Calculated properties

* MnCu4Al (Cmmm): DFT-r2SCAN Vzz at the Mn nucleus -0.84 ×10²¹ V/m², (Vxx − Vyy)/Vzz at the Mn site 0.65, size of the Mn NMR quadrupolar coupling CQ 6.69 MHz, Mn NQR frequency ν_NQR (highest line) 1.87 MHz, Vzz at the Al nucleus -0.23 ×10²¹ V/m², (Vxx − Vyy)/Vzz at the Al site 0.89
* TlMgGaF6 (Imma): DFT-r2SCAN Vzz at the Ga nucleus 4.37 ×10²¹ V/m², (Vxx − Vyy)/Vzz at the Ga site 0.21, size of the Ga NMR quadrupolar coupling CQ 18.1 MHz, Ga NQR frequency ν_NQR (highest line) 9.10 MHz